Simulation summary

compound & symmetry & method & result & experimental value \\
\hline
Zr4Pt3Be2Si3 & Pm, no. 6 & r2SCAN & total magnetic moment per atom 0.0 μB/atom & - \\
Cs2Zn3SiP4 & C222, no. 21 & r2SCAN & volume 24 Å3/atom & - \\
C40 CrSi2 & P6222 & PBE & formation enthalpy -0.4 eV atom⁻¹ & formation enthalpy -77.3 kJ/mol (298 K) \\
delta-potassium hexafluoroaluminate & - & r2SCAN0 & calculated band gap Eg 10.1 eV & - \\